First-principles data

| compound | space group | case | theory | remark | magnetic moment [Bohr magnetons per atom] |
|---|---|---|---|---|---|
| MoCuO4 | Cmcm, No. 63 | uniaxially strained by +1.6% along [100] | HSE03 | - | 0.17 |
| LiFeHfSnO6 | R3 | - | HSEsol | not the ground state | 0.50 |
| GaFeTi | I4mm, No. 107 | - | BLYP | - | 0.28 |
| GdSbO4 | I41/a | - | DFT-PBEsol | - | 1.17 |
| Al2Ru5 | R-3m, No. 166 | - | DFT-r2SCAN | - | 0.31 |
| Co2RuGeSi2 | Amm2, No. 38 | - | DFT-r2SCAN | - | 0.31 |
| NiPtFeTi | P4mm, No. 99 | cell parameters taken from MnFePtNi | DFT-PBEsol | - | 0.63 |
| Bi4CrTe7 | C2/m, No. 12 | (010)-plane biaxial strain: +0.8% | DFT-r2SCAN | - | 0.33 |
| NaCuMnSe2 | Cm | - | DFT-r2SCAN | - | 0.00 |
| VSnS2Se2 | P-3m1, No. 164 | - | rMS-RPBEl | - | 0.17 |
| CuPt4Co3 | P4/mmm, No. 123 | - | DFT-r2SCAN | - | 0.95 |
| CoIrHfSc | F-43m, No. 216 | (110)-plane biaxial strain: -2% | MS-PBEl | - | 0.26 |